First-principles data

Task: estimate the OFR2 result for L12 LuPt3 [Pm-3m].
Answer: net magnetic moment 0.00 μB per atom

Task: estimate the BLYP result for Sr2YbNbO6 [P21/c, No. 14].
Answer: net magnetic moment 0.10 μB per atom

Task: estimate the AM05 result for thorium sesquisulfide [Pnma, No. 62].
Answer: net magnetic moment 0.00 μB per atom

Q: What does rVV10 give for GdNi [Cmcm, No. 63] (remark: in its own antiferromagnetic order)?
A: The net magnetic moment is 0.00 μB per atom.
In the lab, it shows a saturation moment per atom of 3.7 μB (bulk magnetization).

Task: estimate the hybrid DFT (HSE06) result for hcp scandium [P63/mmc, No. 194].
Answer: net magnetic moment 0.70 μB per atom

Task: estimate the r2SCAN+D3 result for HoMnO3 [P63cm] (remark: 4f moments left out).
Answer: net magnetic moment 0.27 μB per atom

Task: estimate the r2SCAN+rVV10 result for CsCl-type RuGa.
Answer: net magnetic moment 0.00 μB per atom

Q: What does r2SCAN+D3 give for cubic double perovskite Ba2YbTaO6?
A: The net magnetic moment is 0.10 μB per atom.

Q: What does PBE+D3 give for alpha-manganese orthosilicate (remark: D3 may have made this false; in its own antiferromagnetic order)?
A: The net magnetic moment is 0.00 μB per atom.

Task: estimate the DFT (PBEsol) result for TiAu2 [I4/mmm, No. 139] (remark: in its own antiferromagnetic order).
Answer: net magnetic moment 0.00 μB per atom

Task: estimate the HSEsol result for hexagonal Sc3In [P63/mmc].
Answer: net magnetic moment 0.42 μB per atom
Measurements on it find a saturation moment per atom of 0.0413 μB.

Task: estimate the r2SCAN+D3 result for hauerite (manganese disulfide) (remark: D3 may have made this false; in its own antiferromagnetic order).
Answer: net magnetic moment 0.00 μB per atom